Calculated properties

Formula; Case; Functional; Remark; Ti 2p3/2 binding energy shift relative to the substrate peak [eV]
bare (001) surface of C54-TiSi2; "surface Ti atom (bonded to 8 Si, and to F of the adsorbate; 0.2 Å above the adsorbate-free surface's top heavy atom) beside reacted octafluorocyclobutane (split into F (on Ti), C4F5 (on Ti) and 2 × F (on Si and Ti)), surface coverage 0.64 nm⁻²"; RPBE ΔSCF on r²SCAN+rVV10 geometries; "its lab check passed, but had no case like this; the thin slab distorts; the surface is metastable, as it has a lower form; other products may be lower"; 1.02
bare TiN(100); "surface Ti atom (bonded to 5 N, and to N of the adsorbate; 0.1 Å below the adsorbate-free surface's top heavy atom; one of 2 alike) beside intact adsorbed SiH(NMe2)3, coverage 0.86 per nm²"; PBEsol ΔSCF on r²SCAN+rVV10 geometries; its lab check passed, but had no case like this; -0.01